DFT results

Task: estimate the HSE06 on r2SCAN geometries result for an O atom (neighbours Zn at 1.93 Å (which has 4 O), Zn at 1.97 Å (4 O), Zn at 2.00 Å (4 O), Zn at 2.01 Å (5 O); 3.9 Å from the defect) at an O vacancy holding one H (charge -1; as H on metal; the missing O was bonded to 1 In, 2 Ga and 1 Zn; nearest metals Ga at 1.8 Å, In at 2.5 Å, Ga at 2.5 Å, Zn at 2.7 Å and Zn at 2.9 Å) in low-density amorphous InGaZnO4 (5.53 g/cm³) (remark: such values missed their lab check; a learned potential made the glass; it may ionize in a larger cell; metals trap two of the electrons, and in HSE06 such forms are almost never as stable as charge +1; includes a lasting rearrangement of the glass; the sign means little, as η is near 1).
Answer: oxygen-17 quadrupolar coupling C_Q -1.80 MHz and electric field gradient asymmetry parameter 0.83